{"formula": "tetragonal B2Co2La", "sg": "I4/mmm", "case": "r2SCAN structure", "xc": "HSE06 + Boltzmann transport with a constant relaxation time", "remark": "the same calculation in r2SCAN missed its lab check on Hall coefficients for a constant mean free path", "ordinary weak-field Hall coefficient at 295 K (negative if electron-like) (field along a) [×10⁻¹⁰ m³/C]": 1.15, "ordinary weak-field Hall coefficient at 295 K (negative if electron-like) (field along c) [×10⁻¹⁰ m³/C]": 3.51, "ordinary weak-field Hall coefficient at 295 K (negative if electron-like) (averaged over directions) [×10⁻¹⁰ m³/C]": 1.94}
{"formula": "ZrAuGa", "sg": "P-6m2", "case": "r2SCAN structure", "xc": "LAK + Boltzmann transport with a constant mean free path", "remark": "the same calculation in r2SCAN missed its lab check; the mean Hall coefficient's sign depends on the scattering that is assumed", "ordinary weak-field Hall coefficient at 295 K (negative if electron-like) (field along a) [×10⁻¹⁰ m³/C]": -20.6, "ordinary weak-field Hall coefficient at 295 K (negative if electron-like) (field along c) [×10⁻¹⁰ m³/C]": 24.6, "ordinary weak-field Hall coefficient at 295 K (negative if electron-like) (averaged over directions) [×10⁻¹⁰ m³/C]": -5.50}